Simulation summary

* the gas-phase dissociative electron attachment e⁻ + Ni(CO)3(PH3) → Ni(CO)2(PH3)⁻ + CO: B2GP-PLYP-D3(BJ)//ωB97X-D3(BJ) (remark: not checked against measurements; the double hybrid and the other functionals disagree; spin-contaminated) 0 K thermochemical limit for the reaction 1.41 eV
* single gas-phase pair of neutral V and Ag atoms, state: lowest found, energy reference: free atoms: scalar-relativistic r2SCAN (remark: not checked against measurements; r2SCAN's free V atom has a configuration that isn't the lowest in CCSD(T)) V(r = 0.9 Å) 198.7 eV, V(r = 1 Å) 124.9 eV, V(r = 1.1 Å) 79.81 eV, V(r = 1.2 Å) 51.66 eV, V(r = 1.3 Å) 33.52 eV, V(r = 1.4 Å) 21.54 eV
* amorphous indium gallium zinc oxide with an atomic ratio of In:Ga:Zn = 3:2:1, O atom (bonded to 2 In, 1 Ga and 1 Zn; 2.86 Å from the defect) at an O vacancy holding one H (charge +1; as H on metal; the missing O was bonded to 2 In and 1 Zn; nearest metals In at 1.9 Å, Zn at 2.3 Å, In at 2.6 Å, Ga at 2.9 Å and Ga at 3.3 Å): r²SCAN (remark: such values missed their lab check; a learned potential made the glass; includes a lasting rearrangement of the glass) nuclear quadrupole coupling constant C_Q of ¹⁷O 1.70 MHz, EFG asymmetry parameter η 0.81
* amorphous InGaZnO4 (cooled at 3 K/ps), O atom (bonded to 1 In, 1 Ga and 1 Zn; 3.63 Å from the defect) at interstitial H (charge -1; as H on metal; nearest metals Ga at 1.7 Å, Zn at 1.8 Å, Ga at 2.5 Å, In at 2.9 Å and In at 3.2 Å): r²SCAN (remark: not checked against measurements; a learned potential made the glass; usually not the lowest form at this charge; without the cell's charged background, about 0.2 eV higher per unit of positive charge; with the core hole its sign may differ) initial-state O 1s core-level binding energy shift relative to the O average in the defect-free film -0.41 eV, initial-state contribution to the O 1s binding energy shift, referenced to the same atom with no defect present -0.05 eV
* AlH<sub>3</sub>* on Al/Ni-terminated NiAl(110): detailed balance with unit sticking on optB88-vdW//rev-vdW-DF2 (remark: the same calculation in rev-vdW-DF2 missed its lab check on binding energies) base-10 logarithm of the desorption rate constant in s⁻¹ at 200 °C -4.1, base-10 logarithm of the desorption rate constant in s⁻¹ at 300 °C -0.6, base-10 logarithm of the desorption rate constant in s⁻¹ at 400 °C 1.9
* 4H-SiC (P6<sub>3</sub>mc), substitutional indium on the silicon site (In<sub>Si</sub>), at a hexagonal (h) Si lattice site, total spin moment 1 μB in the 0 charge state and 0 μB in the -1 charge state: r²SCAN (remark: such energies were too low in their lab check) vertical photoluminescence energy for electron capture at charge 0 2.23 eV, vertical photoionization energy for electron emission from charge state -1 2.51 eV, photon energy of vertical emission on hole capture at charge -1, if radiative 0.10 eV, optical ionization energy (vertical) for hole detrapping from charge 0 0.37 eV
* Be-doped InAs (F-43m, 6.6×10²⁰ cm⁻³, 3.7% of In sites substituted), neutral dopants in a periodic supercell, lattice constants fixed at the undoped r2SCAN+rVV10 values, without SOC: TASK on r2SCAN geometries (remark: the same calculation in HSE06 missed its lab check) blue shift of the absorption edge 0.436 eV, optical effective mass of holes m*<sub>opt</sub> 0.478 mₑ, bare plasma energy 1.38 eV
* non-crystalline Al<sub>2</sub>O<sub>3</sub> with 7.2 surface OH groups per square nanometer, full inhibitor layer of butyltrihydroxysilane (bound by Si(nBu)(OH)3 + OH* → SiC4H11O3* + H2O), 1.11 nm² surface unit cell, packing density 3.6 molecules/nm²: HSE06-D3(BJ)//r2SCAN+rVV10 (remark: r2SCAN+rVV10 missed its lab check on layers' densities and losses; one patch of a glass that a learned potential made; sensitive to the site; the slab has a lower form) average ΔE of reaction per molecule -1.20 eV, reaction energy for refilling the vacancy left by the most weakly bound molecule -1.30 eV
* monoclinic (P21/c) HfO2 with Y on 6.25% of the cation sites and compensating vacancies on 1.56% of the O sites, clamped to the polar phase's (001) plane at -3% biaxial strain, in its own lowest orientation, one quasi-random Hf30Y2O63 cell: r2SCAN+rVV10 density ρ 10.227 g/cm3, effective IR-active phonon frequency 365 1/cm
* β-phase ZrF<sub>4</sub>(100), reaction Zr* + 4 F* + HCOOH(g) → Zr vacancy + ZrF3(HCOO)(g) + HF(g) at a top Zr atom (originally bonded to 6 F), 1.54 nm² surface cell: RPBE//r2SCAN+rVV10 (remark: r2SCAN+rVV10 missed its lab check on which materials etch) overall reaction energy, normalized per atom removed 1.09 eV
* SiCl–TiSi<sub>2</sub>(131) adsorption system (Strukturbericht C54 substrate, Si/Ti termination, Miller indices in the a < b < c setting): RPBE//rev-vdW-DF2 (remark: the same calculation in rev-vdW-DF2 missed its lab check; some starts fell apart, so it may be short-lived) formation energy taking SiH<sub>4</sub>(g), HCl(g) and H<sub>2</sub>(g) as reference states -1.36 eV
* tetragonal (P42/nmc) HfO2 with Co on 3.12% of the cation sites and compensating vacancies on 1.56% of the O sites, stress-free, one quasi-random Hf31CoO63 cell: r2SCAN+rVV10 (remark: not checked against measurements) shortest pseudocubic lattice parameter 5.053 Å, middle pseudocubic lattice parameter 5.053 Å, longest cell edge in the pseudocubic setting 5.164 Å